Calculated properties

At the GGA-PBEsol level, Cd3HgSSe3 [#38] shows a ΔE_f of -0.48 eV/atom.